Simulation summary

Compound; Symmetry; System; experimental value; Method; Theoretical band gap [eV]
PbMgS2; Pmmn; -; -; HSEsol; 1.78
Mo2NiPt; Pmm2; at 2 GPa; -; HSE03+SOC; 0.00
Al1 Cu2 Se4 Tl1; Fmm2; -; -; HSE06; 0.40
ScAuIn5; P4/mmm; -1% uniaxial strain along [001]; -; HLE17; 0.00
Al2 Ga1 In1 N4; P3m1; -; -; HSE03; 2.11
Mo1 Nb1 S6 W1; P3m1; -; -; MS-B86bl; 0.00
C1 V2; P-3m1; +1% biaxial strain in the (11-20) plane; unstrained VC0.5 (alloy, orthorhombic, Pbcn): band gap = 0 eV (a metal, no gap); PBEsol; 0.00
Ca2 Hf1 O6 Ti1; I4/m; at 1.5 GPa; -; GW (G0W0 from r²SCAN); 4.94